harmonic transition-state theory on RPBE//rev-vdW-DF2 run on reaction TiCpCl2* → TiCpCl* + Cl* on Si-terminated TiSi(210) (axes b < c < a) finished: log10 of the rate constant of the forward reaction in s⁻¹ at 200 °C = 9.1, log10 of the rate constant of the forward reaction in s⁻¹ at 300 °C = 9.7, log10 of the rate constant of the forward reaction in s⁻¹ at 400 °C = 10.2, log10 of the reverse rate coefficient in s⁻¹ per surface site at 300 °C, for unit coverages of the reacting species = 9.9
detailed balance with unit sticking on optB88-vdW//rev-vdW-DF2 run on HfCpCl3 adsorbed on Hf/N-terminated HfN(100) (remark: the same calculation in rev-vdW-DF2 missed its lab check on binding energies) finished: log10 k_des(200 °C) in s⁻¹ = -19.3, log10 k_des(300 °C) in s⁻¹ = -12.6, log10 k_des(400 °C) in s⁻¹ = -8.0
r2SCAN+rVV10 run on Ge(110) surface with all other surface sites capped by H, reaction GeH3* + H* → GeH2* + H2(g) (elimination from an adsorbed fragment; the group's H leaves with the other site's H) at two bonded surface atoms (Ge-GeH3 and Ge-H), 1.36 nm² surface cell (remark: not checked against measurements; other bonds change too) finished: reverse activation barrier measured from the adsorbed final state = 0.44 eV
r2SCAN on HSE06 geometries run on hafnium zirconate [Pc], defect pair of Sr at the Hf position and Ta at the Hf position, polar orthorhombic phase, Hf and Zr in alternate (001) planes, charge -2, spin 1/2, about C1 symmetry, nucleus: O with 1 Ta at 2.13 Å, 2 Zr at 2.17 to 2.20 Å and 1 Hf at 2.24 Å, 2.13 Å from the atom with the most spin (remark: in a test radical the isotropic part was over 25% off the all-electron value) finished: isotropic hyperfine interaction with the oxygen-17 nucleus = -3.07 MHz, anisotropic ¹⁷O hyperfine coupling constant b (A∥ = a + 2b) = -3.63 MHz
LDA + Kubo-Greenwood on PBEsol geometries run on RuSi [Pm-3m], randomly placed F atoms on Ru sites, 6.1 per 100 lattice sites, or 12% of the Ru sites, atoms at rest, averaged over directions (remark: many defects may have changed form on relaxing) finished: residual resistivity ρ0 = 84.5 micro-ohm cm, residual electrical resistivity normalized by defect concentration = 14 μΩ cm per % of sites
r2SCAN+rVV10 run on α-cristobalite SiO2(101) surface with 4.9 single silanols/nm², etch step (*O)SiF3 + HBr(g) → *OH + SiBrF3(g) (HBr breaking the last Si-O back bond; once the site has reacted with 2 HF), 1.63 nm² surface cell (remark: not checked against measurements; a proton is already shared or passed in the adsorbed state) finished: energy of adsorption before reaction (negative = favourable) = -0.42 eV
PBEsol on HSE06 geometries run on 4H-SiC with a nitrided SiO2 dielectric on its polar faces, O vacancy (charge 0; 0.6 Å into the amorphous SiO2 from the interface at the C face (000-1) of 4H-SiC; nearest its centre are Si at 1.0 Å, C at 1.2 Å and O at 1.8 Å) in a stack (remark: atoms' shifts narrowly missed their lab check; one small model of the interface; a lower structure may be missing) finished: initial-state Si 2p binding energy shift due to the defect, for a single atom 2.6 Å from the defect centre = 0.15 eV, initial-state Si 2p binding energy shift due to the defect, for a single atom 2.9 Å from the defect centre = 0.12 eV, initial-state Si 2p binding energy shift due to the defect, for a single atom 3.1 Å from the defect centre = 0.10 eV, mean initial-state N 1s core-level shift (CLS) in binding energy due to the defect for 2 atoms at 3.1 Å from its centre = 0.04 eV, initial-state O 1s binding energy shift due to the defect, for a single atom 3.3 Å from the defect centre = -0.05 eV, initial-state N 1s binding energy shift due to the defect, for a single atom 3.4 Å from the defect centre = 0.03 eV
harmonic transition-state theory on r2SCAN+rVV10//rev-vdW-DF2 run on surface reaction Rh(hfac)(CO)2* -> Rh(CF3C(O)CC(CF3)O)(CO)2* + H* over the (211) facet of Rh precovered with 5.6 Al per nm², 1.78 nm² cell, hfac: hexafluoroacetylacetonate (remark: the same calculation in rev-vdW-DF2 missed its lab check on clean surfaces' barriers; it may split as it lands; the barrier may be too low, as DFT didn't follow the whole path; the slab's lower magnetic state isn't used; may be too fast, as any rise to the separated fragments isn't counted) finished: log10 of the rate constant of the forward reaction in s⁻¹ at 200 °C = -7.3, log10 of the rate constant of the forward reaction in s⁻¹ at 300 °C = -3.6, log10 of the rate constant of the forward reaction in s⁻¹ at 400 °C = -1.0
r2SCAN+rVV10 run on lanthanum- and hydrogen-doped tetragonal HfO2 (space group P42/nmc) with La on 6.25% of the cation sites and H on 3.12% of the anion sites, zero external stress, random alloy modelled by one Hf30La2O62H2 SQS (remark: the tetragonal cell is distorted, and is tetragonal only on average) finished: cell volume per cation = 33.63 Å^3
ωB97M-V/SMD//B3LYP-D4 run on In-O bond cleavage of cluster In(OH)2(H2O)-OIn(OH)2(H2O) (modelling In2O3) by aqueous oxalic acid, 3 additional explicit water molecules, 1 M etchant, pathway in which the metal first binds the incoming group (remark: this method missed its lab check; includes the metal's uptake of water; the metal may hold too few waters; forms with a further bridge, which can be much lower, were left out) finished: ΔG of the product complex vs. separated reactants (25 °C) = -116.6 kJ/mol
LAK on r2SCAN geometries run on amorphous In-Zn mixed oxide with a molar In-to-Zn ratio of 2:1, Zn atom (bonded to 4 O; 2.66 Å from the defect) at an O vacancy holding one H (charge -1; as H on metal; the missing O was bonded to 3 In and 1 Zn; nearest metals In at 1.8 Å, In at 2.3 Å, Zn at 2.7 Å, In at 3.7 Å and In at 3.8 Å) (remark: such values missed their lab check; a learned potential made the glass; it may ionize in a larger cell; metals trap two of the electrons, and in HSE06 such forms are almost never as stable as charge +1) finished: electric quadrupole interaction constant C_Q(⁶⁷Zn) = 38.9 MHz
RPBE//r2SCAN+rVV10 run on β-phase Si3N4(0001) with surface group densities of 6.0 nm⁻² (NH2) and 6.0 nm⁻² (NH), reaction N-H* + Cu(dmap)2 → N-Cu(dmap)* + Hdmap (first ligand exchange; dmap = 1-dimethylamino-2-propoxo), 1.50 nm² surface cell (remark: r2SCAN+rVV10 missed its lab check on barriers) finished: activation barrier from the adsorbed state = 1.44 eV, relative energy of the transition state (zero = separated reactants) = 1.98 eV, reverse activation barrier measured from the adsorbed final state = 0.09 eV, Ea,overall incl. desorption (largest energy increase from any state to a later one) = 1.98 eV